{"formula": "monoclinic Hf0.75Zr0.25O2, space group P21/c, with Si substituted on 3.12% of the cation sublattice", "case": "zero external stress, random alloy modelled by one Hf23Zr8SiO64 SQS", "xc": "r²SCAN+rVV10", "mean Si charge state from Bader partitioning, positive for electron loss [e]": 3.28, "mean Hf charge state from Bader partitioning, positive for electron loss [e]": 2.72, "mean Zr charge state from Bader partitioning, positive for electron loss [e]": 2.69, "mean O charge state from Bader partitioning, positive for electron loss [e]": -1.36}
{"formula": "silicon and cerium co-doped ZrO2, antipolar orthorhombic phase (Pbca), at 3.12% and 3.12% of cation sites, respectively", "case": "zero external stress, random alloy modelled by one Zr30SiCeO64 SQS", "xc": "r²SCAN+rVV10", "mean Si charge state from Bader partitioning, positive for electron loss [e]": 3.27, "mean Zr charge state from Bader partitioning, positive for electron loss [e]": 2.69, "mean Ce charge state from Bader partitioning, positive for electron loss [e]": 2.41, "mean O charge state from Bader partitioning, positive for electron loss [e]": -1.35}